DFT results

When HfZrS4 (P2/m) (+2% biaxial strain in the (100) plane, other dimensions held) is calculated with PBE+D3(BJ), the hole effective mass m_h* harmonically averaged over directions is 0.715 m0, the E_strain is 8.697 meV atom⁻¹ and the mean in-plane stress (negative in compression) is 3.080 GPa.

When Ba₂LaNbO₆ (No. 12) (+1% biaxial strain in the (001) plane) is calculated with GGA-PBEsol, the hole effective mass m_h* harmonically averaged over directions is 1.583 m0, the E_strain is 1.546 meV atom⁻¹ and the mean in-plane stress (negative in compression) is 1.698 GPa.